rev-vdW-DF2 run on CH2NH2_ads on ruthenium (10-11) finished: smallest bond length between C of the adsorbate and Ru of the surface = 2.17 angstrom, smallest bond length between H of the adsorbate and Ru of the surface = 2.01 angstrom, smallest bond length between N of the adsorbate and Ru of the surface = 2.14 angstrom, largest C-H bond length inside the adsorbate = 1.14 angstrom, intra-adsorbate C–N bond length = 1.48 angstrom, intra-adsorbate N–H bond length = 1.02 angstrom